Computed values

1. dimerized Si<sub>0.5</sub>Ge<sub>0.5</sub>(100) with OH at the Si end and H at the Ge end of each dimer, on alternating sides of the row, etch step (*Ge)(*GeH)(*Si)Si(OH) + HBr(g) → (*Ge)(*GeH)SiBr(OH) + *SiH (HBr breaking the Si-Si back bond), Si site with initial bond lengths Si–O 1.66 Å, Si–Si 2.36 Å, Si–Ge 2.40 and 2.47 Å, cleavage of the 2.36 Å bond, 1.22 nm² surface cell: RPBE//r²SCAN+rVV10 (remark: r2SCAN+rVV10 missed its lab check on barriers; a lower path may exist; one random arrangement of the alloy; other bonds change too) E<sub>a</sub> (from the adsorbed state) 1.30 eV, energy of the transition state with respect to the infinitely separated reactants 1.21 eV, E<sub>a</sub> (reverse) 1.32 eV
2. Cu(100), with half a layer of Cl in fourfold hollows (c(2×2)), reaction SiMe3(NMe2) → C5H14NSi* + H* (by C-H scission, on the surface's metal atoms; SiMe3(NMe2) = (dimethylamino)trimethylsilane), surface cell area 1.01 nm²: optB88-vdW//r²SCAN+rVV10 (remark: r2SCAN+rVV10 missed its lab check on barriers) activation barrier relative to the adsorbed state 1.53 eV, energy of the transition state with respect to the separated reactants 0.77 eV
3. a-SiO<sub>2</sub> with 4.1 Si-CH<sub>3</sub> groups/nm², etch step (*O)2Si(CH3)2 + H2O(g) → (*O)Si(CH3)2(OH) + *OH (H2O breaking the Si-O back bond), fourfold-coordinated Si, initially 1.64/1.65 Å from its O neighbors and 1.84/1.85 Å from its C neighbors, 1.64 Å bond dissociates, 1.45 nm² simulation cell: HSE06-D3(BJ)//r²SCAN+rVV10 with a ωB97M-V cluster correction (remark: r2SCAN+rVV10 missed its lab check on barriers; a higher saddle may lie on the way; may include the release of crowding strain; one patch of a glass that a learned potential made; one site of one small amorphous model) E<sub>a</sub> (from the adsorbed state) 1.60 eV, energy of the transition state with respect to the infinitely separated reactants 1.20 eV, E<sub>a</sub> (reverse) 1.52 eV
4. H-saturated Si(100)-(2×1) dimer surface, one H per dimer atom, reaction Si-H* + B2H6 → Si-B2H5* + H2 (ligand exchange on a hydrogen-ended surface), 1.18 nm² supercell: HSE06-D3(BJ)//r²SCAN+rVV10 (remark: not checked against measurements; other bonds change too) E<sub>a</sub> from the adsorbed state 1.31 eV, E<sub>TS</sub> − E(separated reactants) 1.05 eV, reverse reaction barrier relative to the adsorbed product state 1.17 eV, maximum uphill energy along the full pathway through desorption, from any state to any later one 1.31 eV
5. vicinal 4H-SiC(0001) surface with bilayer steps and H termination, reaction SiCl2(g) + H* → SiHCl2* (insertion in a surface bond) at a surface C atom at a step's edge, 2.62 nm² supercell: rev-vdW-DF2//r²SCAN+rVV10 (remark: not checked against measurements) E<sub>a</sub> from the adsorbed state 2.12 eV, E<sub>TS</sub> − E(separated reactants) 1.69 eV, energy barrier of the reverse step 2.73 eV, overall activation energy, largest rise from any state to a later one 2.12 eV
6. non-crystalline Al<sub>2</sub>O<sub>3</sub>, reaction Al-O + H2O → Al-OH + H-O of one molecule with one Al-O bond, single typical site: bond length 1.78 Å, Al under attack with 5 O neighbors, departing O with 3 Al neighbors and angles to the bond of 129° and 136°: r²SCAN+rVV10 (remark: barely checked against measurements; a learned potential made the glass; other bonds change too; probably about 0.2 eV too low, to judge by coupled cluster on molecules; the search is unsure in glasses with a metal; includes the molecule's move from another atom, where it may react more easily; the attacked bond doesn't fully break; a higher saddle may lie on the way) E<sub>TS</sub> − E(lowest state of the molecule beside the bond) 1.51 eV
7. Ge(111) surface with H termination, reaction H* + H* → H2(g) (recombinative desorption) at two neighbouring top atoms (Ge-H and Ge-H), 1.25 nm² supercell: rev-vdW-DF2//r²SCAN+rVV10 (remark: r2SCAN+rVV10 missed its lab check on barriers) activation energy E<sub>a</sub> 1.44 eV, reverse reaction barrier relative to the adsorbed product state 0.06 eV
8. hydroxylated monoclinic HfO<sub>2</sub>(001) with 7.6 bridging OH/nm², reaction O-H* + O-HfCl3* → (O)2HfCl2* + HCl (later ligand exchange; following O-H* + HfCl4 → O-HfCl3* + HCl; the grafted Hf is bonded to two O and one OH of the surface; one surface proton has also moved), 1.06 nm² supercell: r²SCAN+rVV10 (remark: this method missed its lab check on barriers; may be largely strain; the saddle may be that of another motion) activation energy E<sub>a</sub> 1.49 eV, backward barrier from an intermediate 0.76 eV, maximum uphill energy along the full pathway through desorption, from any state to any later one 1.89 eV
9. beta-Si<sub>3</sub>N<sub>4</sub> (0001) with 6.0 OH and 6.0 NH groups per nm², reaction O-H* + Hf(MeCp)2Me2 → O-Hf(MeCp)Me2* + MeCpH (Hf(MeCp)2Me2 = dimethylbis(methylcyclopentadienyl)hafnium), surface cell area 1.50 nm²: ωB97M-V//r²SCAN+rVV10 (remark: r2SCAN+rVV10 missed its lab check on barriers; a lower path may exist; the slab has a lower form) activation barrier relative to the adsorbed state 1.84 eV, energy of the transition state with respect to the separated reactants 0.95 eV
10. hydroxylated bixbyite In2O3(111), with 3.4 bridging OH per nm², reaction O-H* + InCp → O-In* + CpH (first ligand exchange), 1.78 nm² cell: rev-vdW-DF2//r²SCAN+rVV10 (remark: r2SCAN+rVV10 missed its lab check on barriers; a higher saddle may lie on the way; a lower path may exist) E<sub>a</sub> from the adsorbed state 1.50 eV, E<sub>TS</sub> − E(separated reactants) -0.08 eV, reverse reaction barrier relative to the adsorbed product state 0.58 eV